Computed values

| formula | symmetry | system | theory | remark | result |
|---|---|---|---|---|---|
| pristine Ru(0001) slab | - | band of the up-and-down vibration of H bonded to three Ru (2 modes per cell) at the reacting site after the step H2 → H* + H* (H2 dissociates at a bond to H), 1.0 nm² cell | r²SCAN+rVV10 | not checked against measurements; the product may have lower forms | infrared intensity (per cell, field normal to the surface) 0.5 km/mol |
| zinc-blende InP | F-43m | Be on In's site next to a vacancy of P, charge 0, Cs symmetry | RPBE at r²SCAN's lattice | - | mean distance from Be to 3 P neighbours (for the defect's Be, 64-site cell, one k-point) 2.151 Å |
| amorphous indium gallium zinc oxide with an atomic ratio of In:Ga:Zn = 1:1:2 | - | Zn atom (bonded to 6 O; to 5 O without the defect; 2.54 Å from the defect) at interstitial H (charge -1; as a hydroxyl; nearest metals Zn at 2.5 Å, Zn at 2.5 Å, Zn at 2.7 Å, Ga at 2.8 Å and In at 3.1 Å) | DFT-r2SCAN | such values missed their lab check; a learned potential made the glass; it may ionize in a larger cell; metals trap two of the electrons, and in HSE06 such forms are almost never as stable as charge +1; includes a lasting rearrangement of the glass | quadrupole coupling C_Q of ⁶⁷Zn -14.0 MHz; field-gradient asymmetry η 0.87 |
| amorphous indium gallium zinc oxide with an atomic ratio of In:Ga:Zn = 5:1:6 | - | O atom (neighbours In at 2.02 Å (which has 5 O), In at 2.08 Å (5 O), In at 2.17 Å (6 O), In at 2.58 Å (6 O)), defect-free, quenched sample 6, 1 eV broadening, energy scale calibrated to ZnO's measured peak | LAK with a full core hole on r²SCAN geometries | such values missed their lab check; a learned potential made the glass | onset of the O K-edge absorption (where the cross-section reaches 0.25 Mb) 531.17 eV; centroid of the O K-edge absorption (over 528 to 548 eV) 538.27 eV; peak energy of the O K-edge absorption (1st of 2 peaks) 532.9 eV; peak energy of the O K-edge absorption (2nd of 2 peaks) 539.4 eV |
| inward diffusion of N at the stepped Ir(211) surface | - | the most weakly bound atom of an adsorbed layer of 9.6 N atoms/nm² (7 per cell), with the others left on the surface, from its most stable site up to 2.15 Å deep to that 2.15 to 4.3 Å deep | BEEF-vdW + harmonic transition-state theory on rescaled rev-vdW-DF2 geometries and vibrations | not checked against measurements | log10 of the rate constant in s⁻¹ (200 °C) -4.8; log10 of the rate constant in s⁻¹ (300 °C) -1.6; log10 of the rate constant in s⁻¹ (400 °C) 0.6 |
| monoclinic Hf0.5Zr0.5O2 (P21/c) alloyed with Al and Ta at 6.25% and 6.25% of the metal sites, respectively | - | clamped to the polar phase's (001) plane at -2% biaxial strain, in its own lowest orientation, one quasi-random Hf14Zr14Al2Ta2O64 cell | DFT (LDA) | not checked against measurements | energy relative to the polar Pca21 film -39.0 meV per formula unit |
| reaction Al(Me-amd)Cl* → AlCl* + Me-amd* on Al-terminated Ni2Al3(10-11) | - | Me-amd: N,N'-dimethylacetamidinate | harmonic transition-state theory on r²SCAN+rVV10//rev-vdW-DF2 | the same calculation in rev-vdW-DF2 missed its lab check on barriers | log10 of the forward rate constant in s⁻¹ (200 °C) 4.3; log10 of the forward rate constant in s⁻¹ (300 °C) 6.0; log10 of the forward rate constant in s⁻¹ (400 °C) 7.2; log10 of the backward rate constant in s⁻¹ (300 °C, per site at unit coverages) 5.1 |
| second transition state in the aqueous cleavage of the Si-N bond of Si(NH2)2F-N(SiH3)2 (a cluster model of silicon nitride) by HO2⁻ (keeping its O-O bond) | - | 3 further explicit waters, etchant at 1 mol/L, associative path; at this point: H transfer | ωB97M-V/SMD//B3LYP-D4 | - | Si-N Wiberg bond order (bond to the leaving group) 0.71; intrinsic atomic orbital charge on the central Si 1.79 e; intrinsic atomic orbital charge on the leaving N -1.31 e |
| Si_3≡Si• defect near the interface of the HfO2/SiO2/Si(001) stack | - | 0.6 Å into the Si from interface 4, the lower (001) face of Si against SiO2, total charge 0, reaction: Si• + HF → Si-F + H | HISS | one path at one site in one model; not checked against measurements | reaction energy from separated reactants to separated products 0.49 eV |
| GaN | - | Fe_{Ga}–Li_{Ga} center, charge -2, Cs symmetry, local vibrational mode: the highest of 9, mostly of atoms other than the defect's Li | DFT-r2SCAN | may lie within the host's longitudinal optical band | share of the mode's kinetic energy (on an N 2.02 Å from the defect's Li, the higher in share of 2 such) 0.32; share of the mode's kinetic energy (on an N 2.02 Å from the defect's Li, the lower in share of 2 such) 0.29; share of the mode's kinetic energy (on an N 2.03 Å from the defect's Li) 0.09 |
| fifth transition state in the aqueous cleavage of the Si-O bond of SiF3-OSi(OH)3 (a cluster model of SiO2) by acid hydrolysis with H3O⁺ | - | 2 further explicit waters, etchant at 1 mol/L, associative path; at this point: Si-O breaks | B3LYP-D4/C-PCM | - | Si-O distance (bond to the leaving group) 2.383 Å; magnitude of the imaginary frequency 44 cm-1 |
| Si(100)-(2×1), with one OH and one H on each dimer, and every OH on the same side of the row | - | Ta atom (bonded to 5 F, and to O of the surface) of intact adsorbed TaF5, coverage 0.85 per nm² | PBEsol ΔSCF on r²SCAN+rVV10 geometries | its lab check passed, but had no case like this; the surface is metastable, as it has a lower form; its calibration, in a metal, may not carry over; less sure, as electrons probably drifted into a level that the hole pulls down; less sure for a transition metal in a compound | core-level Ta 4f7/2 binding energy (from the vacuum level of the adsorbate-free surface, calibrated to one measured line) 31.55 eV |
| defect complex of W_Ga and H near the interface of amorphous Al2O3 on amorphous InGaZnO4 | - | 2.6 Å into the amorphous InGaZnO4 from interface 2 | DFT-HSE06 | one site in one model; includes a wider rearrangement of the stack; an unsure charge correction; its depth differs with its charge; not checked against measurements | binding energy (positive if bound) relative to a free H atom (Fermi level at the VBM of amorphous InGaZnO4) 5.80 eV; binding energy (positive if bound) relative to a free H atom (Fermi level at mid-gap of amorphous InGaZnO4) 4.49 eV; binding energy (positive if bound) relative to a free H atom (Fermi level at the CBM of amorphous InGaZnO4) 3.17 eV |
| H-decorated V_O near the interface of SiO2 on Si0.5Ge0.5(001) strained to match Si | - | 0.3 Å into the Si0.5Ge0.5 from interface 1 | TASK | one site in one model; the same calculation in HSE06 missed its lab check | transition level above valence band of Si0.5Ge0.5 (+1/0) 0.18 eV; transition level above valence band of Si0.5Ge0.5 (0/-1) 0.19 eV |
| aqueous-phase scission of the silicon–germanium bond in Si(GeH3)3-GeH3 (a molecular model for SiGe) by the NH2O⁻ ion | - | 3 further explicit waters, etchant at 1 mol/L, associative path | LC-ωPBE-D3(BJ)/SMD//B3LYP-D4 | this method missed its lab check | Gibbs energy of the reactant complex relative to the separated reactants (25 °C) 24.8 kJ/mol; Gibbs energy of the first transition state relative to the separated reactants (Si-O forms, 25 °C) 42.6 kJ/mol; Gibbs energy of the first intermediate relative to the separated reactants (adduct, 25 °C) 18.4 kJ/mol; Gibbs energy of the second intermediate relative to the separated reactants (with the bond broken and a new group on the center, 25 °C) 56.2 kJ/mol; Gibbs energy of the third transition state relative to the separated reactants (H transfer, 25 °C) 88.1 kJ/mol; Gibbs energy of the product complex relative to the separated reactants (25 °C) -14.8 kJ/mol |
| F interstitial in 4:1:1 (In:Ga:Zn) amorphous In-Ga-Zn oxide | - | at a site where it rests at charge -1 as a fluoride ion, with F bonded to In at 2.08 Å, In at 2.16 Å, In at 2.27 Å, Fermi level at the conduction band minimum, against ½F2 | DD-PBE0 | a learned potential made the glass; not checked against measurements; one site in one model | formation energy (charge -1) -3.21 eV |
| TiAl3 | I4/mmm, tetragonal | vacancy-mediated K diffusion, on Al's site, paired with a vacancy of Al | optB86b-vdW on r²SCAN geometries | not checked against measurements | solute-vacancy binding energy (positive if they attract) 0.89 eV |
| the aqueous oxidation of the Ge-H bond of GeH2(GeH3)-H (a cluster model of germanium) by H2O2 with HCl | - | 3 further explicit waters, etchant at 1 mol/L, its parts already together, one-step oxidation | ωB97M-V/SMD//B3LYP-D4 | this method missed its lab check | Gibbs energy of the reactant complex relative to the separated reactants (25 °C) 23.3 kJ/mol; Gibbs energy of the product complex relative to the separated reactants (25 °C) -354.1 kJ/mol |
| amorphous In-Zn oxide (In:Zn = 2:1) | - | In atom (bonded to 5 O at 2.08 to 2.19 Å), defect-free, quenched sample 8 | HSE06 on r²SCAN geometries | such values missed their lab check, which had only other elements; a learned potential made the glass | quadrupole coupling C_Q of ¹¹⁵In -173 MHz |
| polar orthorhombic (Pca21) Hf0.5Zr0.5O2 with Er on 6.25% of the cation sites and compensating vacancies on 1.56% of the O sites | - | clamped to the polar phase's (001) plane at -2% biaxial strain, in its own lowest orientation, one quasi-random Hf15Zr15Er2O63 cell | r²SCAN+rVV10 | not checked against measurements | energy relative to the polar Pca21 film -24.7 meV per formula unit |
| In occupying Al sites at the (211) twin boundary of θ-CuAl2 | - | substituting on the most open Al site, one solute atom per 0.74 nm² | DFT-r2SCAN | not checked against measurements | segregation energy from a substitutional site in bulk CuAl2 (negative if bound) -0.20 eV |
| oxygen vacancy (V_O) close to the interface of SnO(001) with amorphous Al2O3 | - | 2.8 Å into the SnO from interface 2, at a site bonded to 4 Sn | HISS | one site in one model; not converged with the cell's size; the same calculation in HSE06 missed its lab check | effective correlation energy U (charge +1) 0.14 eV |
| Rh | Fm-3m, cubic | 2D triangular Rh_6 cluster adsorbed on the (111) facet, unreconstructed, one layer high on the crystal's own sites, 6×6 cell, bounded by A steps (square microfacets) | DFT-PBEsol | - | lowering of its energy by relaxation 0.40 eV; mean bond length within the island 2.580 Å; mean height above the clean terrace 2.06 Å |
| Al(CH3)* on Al/Rh-terminated RhAl(110) precovered with 4.0 Cl*/nm² | - | 1.01 nm² cell | r²SCAN+rVV10//rev-vdW-DF2 | the same calculation in rev-vdW-DF2 missed its lab check on clean surfaces | formation energy (against Al(s), CH4(g) and H2(g)) -0.77 eV; change in adsorption energy from the clean surface (positive if weaker) 0.25 eV |
| MoCo2B4 | Immm | (010) top surface, current along [100], single crystal with fully diffuse surfaces | r²SCAN + a Boltzmann size-effect model | not checked against measurements; its bulk resistivity comes from a calculation that missed its lab check | square-wire resistivity at 295 K (5 nm wide) 37.9 μΩ cm; square-wire resistivity at 295 K (10 nm wide) 24.3 μΩ cm; square-wire resistivity at 295 K (20 nm wide) 17.2 μΩ cm |
| amorphous MgSiO3 | - | reaction Si-O + H2 → Si-H + H-O of one molecule with one Si-O bond, at one 1.73 Å bond picked as typical, with the attacked Si bonded to 4 O, and the leaving O to 2 Si and 1 Mg at angles of 94° and 158° to the bond, at the transition state | r²SCAN+rVV10 | a learned potential made the glass; other bonds change too; a higher saddle may lie on the way | Bader charge of the attacked Si 3.14 e; Bader charge of the leaving O -1.55 e; Bader charge of the molecule's attacking H -0.37 e; Bader charge of the transferred H 0.28 e |
| H interstitial in 3:1:2 (In:Sn:Zn) amorphous In-Sn-Zn oxide | - | - | HISS | a learned potential made the glass; not checked against measurements; some of its traps are shallow in r2SCAN, and may ionise in a larger cell | standard deviation over sites of the transition level (+1/-1) 0.17 eV; standard deviation over sites of the transition level (+1/-1, after any downhill hop at each charge) 0.15 eV |
| N on O's site near the interface of SiO2 on the polar faces of GaN | - | 1.3 Å into the amorphous SiO2 from interface 1, the Ga face, (0001), of GaN against SiO2, at a site bonded to 1 Ga + 1 Si | DFT-HSE06 | one site in one model | net spin moment (charge state +1) 2 μB; length of the N atom's shortest bond, to Si (charge state +1) 1.819 Å; intrinsic atomic orbital (IAO) charge of the N atom (charge state +1) -0.29 e; largest Hirshfeld spin of one atom, on N (charge state +1) 1.59 μB |
| amorphous Ga2O3 (a-Ga2O3) | - | Ga atom (bonded to 4 O; 2.07 Å from the defect) at an O vacancy (charge +2; the missing O was bonded to 3 Ga; nearest metals Ga at 1.9 Å, Ga at 2.1 Å, Ga at 2.4 Å, Ga at 3.5 Å and Ga at 3.5 Å) | HSE06 on r²SCAN geometries | such values missed their lab check; a learned potential made the glass; the sign means little, as η is near 1 | quadrupole coupling C_Q of ⁷¹Ga -14.3 MHz |
| hydrolytic cleavage of the tin–oxygen bond of the SnO2 model compound Sn(OH)3-OSn(OH)3 by H3O⁺ in aqueous acid | - | 4 further explicit waters, etchant at 1 mol/L, hydrolysis | ωB97M-V/SMD//B3LYP-D4 | this method missed its lab check; includes the metal's uptake of water; the metal may hold too few waters; forms with a further bridge, which can be much lower, were left out | electronic energy of the reactant complex relative to the separated reactants -197.2 kJ/mol; electronic energy of the transition state relative to the separated reactants (Sn-O breaks and 2 H transfers) -132.1 kJ/mol |
| amorphous indium gallium zinc oxide with an atomic ratio of In:Ga:Zn = 3:2:1 | - | In atom (bonded to 5 O; to 6 O without the defect; 3.05 Å from the defect) at an O vacancy holding two H (charge 0; as two H on metals; the missing O was bonded to 2 In, 1 Ga and 1 Zn; nearest metals Zn at 1.7 Å, Ga at 2.0 Å, In at 2.8 Å, In at 2.8 Å and In at 3.2 Å) | DFT-r2SCAN | such values missed their lab check, which had only other elements; a learned potential made the glass; includes a lasting rearrangement of the glass | quadrupole coupling C_Q of ¹¹⁵In 314 MHz; field-gradient asymmetry η 0.62 |
| m-HfO2(-111) fluorinated to 18.3 F atoms/nm² | - | one impact of a neutral 50 eV Ne atom, incident along the normal, aimed at a point 0.1 Å from the highest Hf atom, on a line that passes 0.54 Å from F 1.8 Å above the top and 0.10 Å from Hf at the top, slab at 0 K, at the moment of the greatest force on the projectile | DFT-r2SCAN | not checked against measurements; one trajectory, not a mean | potential energy (relative to the slab at rest and the projectile far away) 19.84 eV |